compound, symmetry, case, method, remark, result
aluminum nitride (AlN), -, "magnesium-hafnium pair (Mg_Al–Hf_Al), charge -1, spin 1/2, about Cs symmetry, nucleus: N with 4 Al at 1.87 to 1.91 Å, 3.66 Å from the atom with the most spin, mean of 2 alike", PBEsol on HSE06 geometries, -, ¹⁴N isotropic hyperfine coupling constant 18.1 MHz; ¹⁴N dipolar HFCC A_dip (A∥ = A_iso + 2A_dip) 0.80 MHz; ¹⁴N nuclear quadrupole coupling constant -0.10 MHz; spin density integrated over the atom's Voronoi cell 0.034 electrons
gallium nitride (GaN), -, "fluorine-manganese pair (F_i–Mn_Ga), charge -1, spin 2, about Cs symmetry, nucleus: N with 1 Mn at 1.95 Å and 3 Ga at 1.95 to 1.96 Å, 1.95 Å from the atom with the most spin", HSE06 hybrid DFT, -, ¹⁴N isotropic hyperfine coupling constant -3.35 MHz; ¹⁴N dipolar HFCC A_dip (A∥ = A_iso + 2A_dip) -0.73 MHz; ¹⁴N nuclear quadrupole coupling constant -0.32 MHz; EFG asymmetry parameter η 0.26; spin density integrated over the atom's Voronoi cell -0.014 electrons; local s-channel spin population (PAW-sphere projection) -0.005 electrons
beta-Si3N4, P63/m, "Tc on Si's site, charge 0, spin 1/2, about Cs symmetry, nucleus: N with 2 Si at 1.71 Å and 1 Tc at 2.02 Å, 2.02 Å from the atom with the most spin", DD-PBE0 on HSE06 geometries, -, ¹⁴N isotropic hyperfine coupling constant -5.36 MHz; ¹⁴N dipolar HFCC A_dip (A∥ = A_iso + 2A_dip) 0.86 MHz; ¹⁴N nuclear quadrupole coupling constant -2.44 MHz; spin density integrated over the atom's Voronoi cell 0.023 electrons
disilicon dinitride oxide (Si2N2O), Cmc2_1, "phosphorus-aluminum pair (P_Si–Al_Si), charge +1, spin 1/2, about C1 symmetry, nucleus: N with 2 Si at 1.76 to 1.77 Å and 1 Al at 1.92 Å, with the most spin", PBEsol on HSE06 geometries, -, ¹⁴N isotropic hyperfine coupling constant 10.2 MHz; ¹⁴N dipolar HFCC A_dip (A∥ = A_iso + 2A_dip) 20.8 MHz; ¹⁴N nuclear quadrupole coupling constant 1.78 MHz; spin density integrated over the atom's Voronoi cell 0.448 electrons
h-BN, P63/mmc, "C on N's site next to Si on B's site, at the measured lattice, charge +1, spin 1/2, about Cs symmetry, nucleus: N with 3 B at 1.43 to 1.46 Å, 2.47 Å from the atom with the most spin, mean of 2 alike", r2SCAN on HSE06 geometries, in a test radical the isotropic part was over 25% off the all-electron value, ¹⁴N isotropic hyperfine coupling constant 3.89 MHz; ¹⁴N dipolar HFCC A_dip (A∥ = A_iso + 2A_dip) 2.09 MHz